formula & space group & functional & high-frequency dielectric constant ε_∞ & real part of the refractive index & birefringence Δn & sub-gap reflectivity R & optical polarizability [Å³ per formula unit] \\
\hline
monoclinic C3H4KN7O & No. 4 & HSE06 hybrid DFT & 2.59 & 1.61 & 0.316 & 0.054 & 14.0 \\